compound & system & functional & remark & isotropic ¹¹⁵In hyperfine coupling a [MHz] & axial ¹¹⁵In hyperfine coupling b (A∥ = a + 2b) [MHz] \\
\hline
cubic In2O3 & Ga incorporated on the In sublattice complexed with N incorporated on the O sublattice (GaIn–NO), charge +2, spin 1/2, on the In site with 6 O at a mean 2.19 Å, about C1 symmetry, nucleus: In with 6 O at 2.10 to 2.26 Å, 3.15 Å from the atom with the most spin & DD-PBE0 on HSE06 geometries & the isotropic part lacks core polarization & 48.4 & 5.10 \\